First-principles data

Task: estimate the r2SCAN molecular dynamics result for the recoil ejection of AlCl from the surface of initially bare Al(111), then modified (added Cl: 3.6 per nm²) (kick along the outward normal to the group fragment of 1 Al and 1 Cl as a whole with ligands that it shared with its neighbours, which has 8 Al-Al and 1 Cl-Al bonds to the surface and whose Al lies 3.55 Å below the highest atom, 0.83 nm² cell at 0 K) (remark: not checked against measurements).
Answer: outward kinetic energy left to the fragment of 1 Al and 1 Cl once it has escaped (estimated after a recoil of 4.001 eV) 0.43 eV and outward kinetic energy left to the fragment of 1 Al and 1 Cl once it has escaped (estimated after a recoil of 5.347 eV) 1.57 eV